First-principles data

Within HISS, a neutral Sn antisite on the Zn site (Sn(Zn)) (site 2 of 2) in SnZn6Ag6 [#12] (calculated in a cell of 26 atoms) is found to have a DOS near EF (about ±0.4 eV) of 0.198 states/eV per atom.

Within PET-OMat-S (machine-learned potential), an Al substitutional on In (Al(In)) in Bi2Te3-type diindium tritelluride [#166] (1-in-14 replacement) (remark: doubtful: it includes the strain energy of another functional's geometry) is found to have a substitution energy E_sub of -0.20 eV.